Computed values

Compound  System  Theory  Remark  Segregation energy from a substitutional site in bulk CoSi2 (negative if bound) [eV]
Cl substituting for Si at the coincidence interface of Si-terminated CoSi2(111) with Ti(0001)  substituting on the most open Si site, one solute atom per 0.86 nm², matched at 7:12 surface cells, rotated by 10.9°, Ti strained by -2.2% and -2.2%  r²SCAN  not checked against measurements; an idealized interface, with no sites tried inside the Ti; the partner has distorted; the host has moments that may be an artifact; the interface was relaxed in a higher electronic state  0.20